Computed values

Compound & Symmetry & Method & Remark & Mixing energy relative to VZn$_{3}$Ga$_{3}$ and VCd$_{3}$Ga$_{3}$ in the R$\bar{3}$m structure [meV per atom] \\
\hline
monoclinic VZnCd$_{2}$Ga$_{3}$ & C2/m & r2SCAN meta-GGA & doubtful: the cell and its end members may not have kept one structure & 13.45 \\
monoclinic VZn$_{2}$CdGa$_{3}$ & C2/m & HSE06 hybrid DFT & doubtful: the cell and its end members may not have kept one structure & 12.55 \\